Fe₃Pb₄O₈F (space group P4/mmm) (at p = 3 GPa) was studied in SevenNet-0 (machine-learned potential), where its mean atomic volume equals 14.3 A^3/atom.

Cu4AlGa3Te8 (space group P1) was studied in DFT (PBEsol), where its density equals 5.992 g/cc, its mean nearest-neighbour (NN) spacing equals 2.574 Å, its a equals 7.325 Å, its lattice parameter b equals 7.770 Å, its unit cell dimension c equals 8.168 Å and its avg. NN distance at the Cu site (5 neighbors) equals 2.795 Å.

Within PET-OMAD-S (machine-learned potential), Al₅P₂AsSb₂ (space group P1) is found to have a ΔHf of -0.33 eV per atom.

spinel magnesium indium selenide was studied in HSE03, where its calculated lowest direct bandgap equals 1.720 eV.

Al₂Ta₂Ti (space group P4/mbm) (at the lattice parameters of TiMo₂Al₂) was studied in DFT (PBEsol), where its bulk modulus B0 equals 221 GPa.

NiY₆Ge₂ (space group P6̄2m) (-2% equibiaxial strain in (101̄0)) was studied in hybrid DFT (HSE06), where its electronic density of states near the Fermi level (within about 0.2 eV) equals 1.059 states/eV per atom.

ZrMnGe (space group I4/mmm) (+2.25% uniaxial strain along [001]) was studied in BEEF-vdW, where its magnetic moment per atom equals 0.70 μB/atom.

Cd₂PbSTe₂ (space group Imm2) was studied in DFT (PBEsol), where its calculated lowest direct bandgap equals 1.220 eV.

Within hybrid DFT (HSE06), CuRb₅As₂ (space group R3̄m) is found to have a calculated lowest direct bandgap of 1.360 eV.

C₁₀H₂₂ (decane) (space group P1̄) (at p = 2 GPa) was studied in r2SCAN+D3(BJ) (remark: doubtful), where its hole conductivity effective mass (directional harmonic mean) equals 1.949 m_e.

MoLi₂NaO₄ (space group I4̄2m) was studied in DFT (r2SCAN), where its calculated band-gap energy equals 0.61 eV.

Within DFT (PBEsol), VNaCs₂ClF₅ (space group I4mm) (FM state) is found to have a highest spin magnetic moment among all atomic sites of 1.778 μB.

CdAg₂SiSe₂Te₂ (space group Fmm2) was studied in DFT (r2SCAN), where its mean atomic volume equals 28.6 A^3/atom.

Ti (titanium) (space group R3̄m) (uniaxial [11̄00] strain of -0.8%) was studied in TM, where its electronic density of states near the Fermi level (within about 0.2 eV) equals 1.183 states/eV per atom and its avg. Fermi velocity vF equals 2.756 10⁵ m/s.

Within PET-OMat-S (machine-learned potential), Sn₂TiMoSe₈ (space group C2/m) is found to have a bulk modulus B0 of 27 GPa.

Within mBEEF, W2VS3Se3 (space group Cm) (-1.5% biaxial strain in the (100) plane) is found to have a calculated band-gap energy of 0.00 eV.

AlPtCoTi (space group F4̄3m) (+2.4% strain along the [001] axis, no transverse cell relaxation) was studied in DFT (PBEsol), where its magnetic moment per atom equals 0.39 μB/atom.

Within EAM (force field), Ag₂AuMg₃ (space group P4/mmm) (remark: without LO-TO splitting) is found to have a top zone-centre optical mode of 280 cm-1.

Within DFT (PBEsol), CoRh₅ (space group P2/m) (all spins aligned parallel) is found to have a highest spin magnetic moment among all atomic sites of 1.574 μB, an electronic density of states near the Fermi level (within about 0.4 eV) of 1.421 states/eV per atom and a spin polarization near EF of 0.64 %.

Ga₇N₅P₂ (space group I4̄m2) (+2% strain along the [001] axis, no transverse cell relaxation) was studied in DFT (PBEsol), where its electronic density of states near the Fermi level (within about 0.4 eV) equals 0.078 states/eV per atom, its strain energy Es equals 3.158 meV atom⁻¹ and its longitudinal stress in uniaxial tension (+) or compression (−) equals 3.770 GPa.

Cu₃ZnS₄ (space group P4̄3m) was studied in DFT (PBEsol), where its mean atomic volume equals 17.5 A^3/atom.

Within DFT (r2SCAN), Si₃C₄ (space group C2/m) is found to have a mean atomic volume of 10.0 A^3/atom.

Within DFT (PBEsol), W₅Ta (space group C2/m) is found to have a softest optical mode frequency at q = 0 (negative if unstable) of 135.8 cm-1.

Hg₅MgS₂Te₄ (space group P3m1) was studied in DFT (PBEsol), where its ΔHf equals -0.23 eV per atom.

Within DFT (r2SCAN), Zn₃S₂Se (space group R3m) is found to have an a of 3.872 Å, a unit cell dimension c of 28.57 Å, a density of 4.556 g/cc and a mean nearest-neighbour (NN) spacing of 2.351 Å.

Within RS-DDH, C₂₀H₁₂F₂N₄O₄ (space group C2/c) is found to have a calculated band-gap energy of 3.67 eV.

Within hybrid DFT (HSE06), Al₇P₄Sb₃ (space group R3) (under biaxial strain of -3% in the (112̄0) plane, other dimensions fixed) is found to have a calculated lowest direct bandgap of 2.034 eV, a hole conductivity effective mass (directional harmonic mean) of 0.343 m_e, a strain energy Es of 25.74 meV atom⁻¹ and an avg. in-plane stress (+ = tension) of -6.059 GPa.

stannite-type SnHgCu₂Te₄ (uniaxial [001] strain of -2.4%) was studied in hybrid DFT (HSE06), where its calculated band-gap energy equals 0.39 eV.

Within hybrid DFT (HSE06), Ir₃Ca₅S₁₂ (space group P6̄2m) (uniaxial [11̄00] strain of -0.8%) is found to have a mean atomic volume of 20.4 A^3/atom.

Y3AsO6 (space group R-3) was studied in vdW-DF2, where its hole conductivity effective mass (directional harmonic mean) equals 1.910 m_e.

Within HSE06+D3, thiourea (CH4N2S) phase VI (space group Pnma) (at 6 GPa) is found to have a mean atomic volume of 8.4 A^3/atom.

Within HISS, Nb (niobium) (space group Fd3̄m) is found to have a calculated band-gap energy of 0.00 eV. Experiment gives Nb (phase not stated) a band gap of 0 eV (a metal, no gap).